According to PBEsol, Na4Ta3NbSe6Te2 (Cm) has an energy relative to the composition-weighted average of Na2Nb2Se3Te and Na2Ta2Se3Te in their P3m1 forms of 1.014 meV atom⁻¹.